Calculated properties

Crystal	System	Functional	Remark	Result
Si dangling bond back-bonded to two Si and one O near the HfSiO4/Si(001) interface	0.6 Å into the Si from interface 2, the lower (001) face of Si against HfSiO4, total charge 0, reaction: Si• + HF → Si-F + H	LC-ωPBE	one path at one site in one model; the released atom ends up bonded, not free; an end point may not be fully relaxed; the path dips below its start; not checked against measurements	initial-state energy, EIS, with the lone neutral dangling bond and HF in the gas phase as the energy zero -0.14 eV
O_3≡Si• defect near the SiO2/Si(001) interface (model 3)	3.6 Å into the amorphous SiO2 from interface 2, total charge 0, reaction: Si• + HF → Si-F + H	HISS	one path at one site in one model; the released atom ends up bonded, not free; not checked against measurements	initial-state energy, EIS, with the lone neutral dangling bond and HF in the gas phase as the energy zero -0.37 eV; asymptotic reaction energy (separated reactants to separated products) -1.14 eV